DFT results

amorphous SiO<sub>2</sub> with 4.1 nm⁻² Si-CH<sub>3</sub>, one impact of a neutral 25 eV Ar atom, incident along the normal, on a line that passes 1.54 Å from O 3.2 Å below the top and 1.40 Å from O 5.8 Å below the top, slab at 0 K / r2SCAN molecular dynamics (remark: one trajectory, not a mean; a learned potential made the glass) / greatest depth of the Ar (below the host's highest atom, negative above it) 4.80 Å / closest approach of the projectile to any C atom 3.19 Å / closest approach of the projectile to any H atom 2.20 Å / closest approach of the projectile to any O atom 1.88 Å / closest approach of the projectile to any Si atom 1.68 Å